Calculated properties

* indium sulfide (In2S3) (Fddd), temperature: 300, carriers: electrons, doping: 19: DFT (r2SCAN) ratio of the maximum n-type power factor along the best axis to the worst-axis power factor at the same carrier concentration (AMSET, 300 K) 20.0, zT_max (n-type, 300 K, assumed κ_lat) 0.13, electron DP constant 0.7 eV, clamped-ion permittivity ε∞ used for AMSET transport calculations 7.2, static dielectric constant used in AMSET 24.6, effective phonon energy for polar optical scattering 30 meV
* lithium aluminum carbide (LiAlC) (F-43m), temperature: 300, carriers: electrons, doping: 19: DFT (r2SCAN) ratio of the maximum n-type power factor along the best axis to the worst-axis power factor at the same carrier concentration (AMSET, 300 K) 1.0, zT_max (n-type, 300 K, assumed κ_lat) 0.63, electron DP constant 2.8 eV, clamped-ion permittivity ε∞ used for AMSET transport calculations 6.7, static dielectric constant used in AMSET 11.9